Computed values

When an arsenic-on-selenium antisite (As(Se)) in tetraarsenic triselenide (Pnma) is calculated with the study of a defect (r2SCAN+rVV10, against HSE06's band edges), the energy of formation of the defect with the Fermi energy at the gap centre, in the growth limit that favours it is 0.86 eV and the mid-gap defect formation energy minimised over sites and allowed chemical potentials is 0.83 eV.

When D019 Fe3Ga is calculated with DFT (r2SCAN), the lowest E_f (antisite pair) is 1.12 eV.

When AgRhTe4 (P21/c) is calculated with DFT (r2SCAN), the net spin moment is 0.0 Bohr magnetons per atom.

We ran DFT (r2SCAN) on the (100) surface of Cu2GeSeS2 (Cmc21) and found that its γ_surf is 0.3 J m-2.

When a dilute Ag solute in Ti3AlC2 (P63/mmc) is calculated with DFT-PBEsol, the enthalpy of solution of Ag is 0.47 eV, the heat of solution of silver at its solubility limit is 0.47 eV and the ΔV per Ag atom is 1.9 Å^3.

When BaAg2Hg2O4 (P4/nbm) is calculated with hybrid DFT (HSE06), the theoretical electronic band gap is 2.0 eV.

We ran DFT (r2SCAN) on a bismuth niobate(010) slab (Cmc21) and found that its γ_surf is 0.7 J m-2.

We ran a thermal average over PBEsol's bands (fitted to HSE06's) on BaZnO2 (P3121) (carriers: electrons) and found that its n-type conductivity effective mass from HSE06 bands is 0.398 m₀.

We ran DFT (r2SCAN) on Y3GaN2 (P63/mmc) and found that its heat of formation is -1.4 eV per atom.

When MgBeSe2 (I-42d) (gap: HSE06, wavelength: 589, thickness: 500) is calculated with r2SCAN with independent particles and HSE06's gap, where absorption reaches 1 per μm (remark: 0.59 eV above the gap), the absorption onset (α = 1 μm⁻¹) is 4.23 eV.

We ran DFT (r2SCAN) on RbPt4Si4 (I4/m) and found that its B_0 is 130 GPa.

When potassium incorporated on the cadmium sublattice (K(Cd)) in CdAlAsSe (R3m) is calculated with r2SCAN+rVV10, against HSE06's band edges, the acceptor level above the VBM is 1.08 eV and the deepest defect transition level, from the nearer of the VBM and CBM is 0.93 eV.